Computed values

Compound & Symmetry & System & Functional & Theoretical band gap [eV] \\
\hline
davemaoite (CaSiO3) & Pm-3m & -1% [001] uniaxial strain & HSE06 & 5.95 \\